Mo(110) surface with a 1/2 ML (2×1) oxygen overlayer in threefold sites, surface Mo atom (bonded to 2 O and 10 Mo, and to Ru of the adsorbate; 1.2 Å below the adsorbate-free surface's top heavy atom) beside reacted (benzene)(1,3-cyclohexadiene)ruthenium (split into C6H8Ru (on Mo and O) and C6H6 (with no bond to the surface)), coverage 0.89 per nm² by r2SCAN on r2SCAN+rVV10 geometries (remark: other products may be lower) → Q_Bader of Mo (ground state) 0.58 e, Bader charge on Mo in the core-hole state, including the charge of the hole 0.11 e